Task: estimate the rigid-ion Morse (force field) result for Si3GeO8 in Immm.
Answer: mixing enthalpy with respect to P42/mnm GeO$_2$ and P42/mnm SiO$_2$ 13.33 meV per atom